1. TaN (#187), cleavage along a (101̄0) plane doped with F at N sites, WC prototype, F coverage 2.95 nm⁻², i.e. 1 F per 4 primitive in-plane cells, charge-neutral supercell, cut through an interplanar gap of 1.70 Å, one face N-terminated and the other Ta-terminated: r2SCAN meta-GGA (remark: not checked against measurements; r2SCAN probably overstates the clean faces' magnetism) change in work of separation per F solute atom vs. the undoped crystal, without surface relaxation -5.67 eV, critical cleavage stress σc for rigid separation 45.8 GPa, relative shift of the maximum traction from the pure-crystal value -27.1 %